Computed values

We ran r²SCAN on Ag₃Al (space group R3) and found that its resistivity times mean free path along worst axis is 29.2 ×10⁻¹⁶ Ω m².
We ran r²SCAN on TiVN (space group P4/nmm) and found that its volume is 11 Å³ per atom.
We ran r2SCAN+rVV10 on Sn₃GeS₄ (space group Pm) and found that its nearest neighbours (Ge–S) is 2.42 Å and its nearest neighbours (Sn–S) is 2.61 Å.
We ran r2SCAN+rVV10 on Rh₂Se (space group Cmcm) and found that its mean interband ε2 from 800 to 2500 nm is 38.